| crystal | space group | method | volume [Å³/atom] |
|---|---|---|---|
| W3MoO12 | I4mm | HSE06 | 14 |